Computed values

| Crystal | Space group | Case | Theory | Remark | Defect formation energy [eV] |
|---|---|---|---|---|---|
| Sc3Hf5N8 | R-3m | neutral nitrogen-site vacancy (next to 4 Hf and 2 Sc), pure-element reservoirs, 32-atom supercell | r²SCAN | doubtful | 4.00 |